r²SCAN-D4//ωB97X-D3(BJ) predicts that the gas-phase ligand exchange Nb((CH3)3CN)(N(CH3)2)3 + BH3 → NbH((CH3)3CN)(N(CH3)2)2 + BH2N(CH3)2 (remark: not checked against measurements) has a ΔH_rxn at 298 K of -79.3 kJ/mol.

r²SCAN+rVV10//PBE0-D3(BJ) predicts that the gas-phase reaction Al(N(CH3)2)2(EtCp) → AlH(N(CH3)2)(EtCp) + CH3NCH2 (remark: not checked against measurements) has an enthalpy of reaction at 298 K of 154.2 kJ/mol.

ωB97M(2)//PBE0-D3(BJ) predicts that the gas-phase reaction Al(CH3CH(CH2)CH3)2Cp → Al(CH3CH(CH2)CH3)2 + Cp (remark: not checked against measurements) has an enthalpy of reaction at 298 K of 348.5 kJ/mol.

ωB97M-V//ωB97X-D3(BJ) predicts that the gas-phase insertion PtCl2(CO)2 + SiF2 → Pt(SiClF2)Cl(CO)2 (remark: this method missed its lab check on transition metals' reaction enthalpies) has a ΔH_rxn at 298 K of -261.6 kJ/mol, a reaction Gibbs energy ΔrG at 100 °C and 1 bar of -201.1 kJ/mol, a reaction Gibbs energy ΔrG at 200 °C and 1 bar of -184.0 kJ/mol, a reaction Gibbs energy ΔrG at 300 °C and 1 bar of -166.9 kJ/mol and a reaction Gibbs energy ΔrG at 400 °C and 1 bar of -149.8 kJ/mol.

ωB97M-V//ωB97X-D3(BJ) predicts that the gas-phase protolysis Ir(MeCp)(chd) + HCl → Ir(chd)Cl + MeCpH (MeCpH: 1-methylcyclopentadiene, chd: 1,3-cyclohexadiene) (remark: this method missed its lab check on transition metals' reaction enthalpies) has a ΔH_rxn at 298 K of 109.7 kJ/mol, a reaction Gibbs energy ΔrG at 100 °C and 1 bar of 89.7 kJ/mol, a reaction Gibbs energy ΔrG at 200 °C and 1 bar of 84.6 kJ/mol, a reaction Gibbs energy ΔrG at 300 °C and 1 bar of 79.7 kJ/mol and a reaction Gibbs energy ΔrG at 400 °C and 1 bar of 74.9 kJ/mol.

CCSD(T)//PBE0-D3(BJ) predicts that the gas-phase reaction Al(CH3CH(CH3)O)(C2H5)2 → Al(CH3CH(CH3)O)(C2H5)(CH2) + CH3 (remark: not checked against measurements) has an enthalpy of reaction at 298 K of 338.6 kJ/mol.

PBE0-D3(BJ) gives the gas-phase reaction Al(OEt)3 + H2O → Al(OH)(OEt)2 + EtOH (remark: not checked against measurements) an enthalpy of reaction at 298 K of -0.3 kJ/mol and a ΔS(298 K, 1 bar) for the reaction of 30 J/(mol K).

PBE0-D3(BJ) gives the gas-phase reaction Te(iPr)2 + HF → Te(iPr)F + C3H8 (remark: not checked against measurements) an enthalpy of reaction at 298 K of 13.3 kJ/mol and a ΔS(298 K, 1 bar) for the reaction of 40 J/(mol K).